First-principles data

formula, system, functional, remark, "lowest unoccupied level of the slab (after the step, with any gaseous product gone, relative to vacuum) [eV]"
(2×1) dimer reconstruction of silicon (100) bearing one chemisorbed hydrogen atom on each dimer atom, "reaction Si-H* + TaCl5 → Si-TaCl4* + HCl (ligand exchange on a hydrogen-ended surface), slab area 1.18 nm² per cell", HSE06-D3(BJ)//r2SCAN+rVV10, "its k-points omit Γ, so the gap may be too wide", -3.80